DFT results

At the r2SCAN meta-GGA level, ZrPd2Si2 [I4/mmm] shows a bulk elastic modulus of 173 GPa.

At the r2SCAN meta-GGA level, Y3Au2Al3 intermetallic [#189] shows a Re ε_r at 633 nm wavelength of -10 and an ε_2 at 633 nm of 16.

At the r²SCAN+U level, CaFe2O(BO3)2 [#155] shows a V_zz at the B nucleus of 2.64 ×10²¹ V/m², a quadrupole asymmetry parameter for boron of 0.00, a magnitude of e²qQ/h at the B site of 2.60 MHz and a highest pure quadrupole resonance frequency of boron of 1.30 MHz.

According to r²SCAN+U, Fe2P2O7 [#2] has a bulk/shear modulus ratio of 2.15, a speed of longitudinal sound waves of 6.80 km s⁻¹, a speed of sound (transverse waves) of 3.64 km s⁻¹, a Debye-averaged speed of sound of 4.07 km s⁻¹, a Debye temperature (Θ_D) of 541 K and a minimum lattice thermal conductivity of 1.6 W/mK.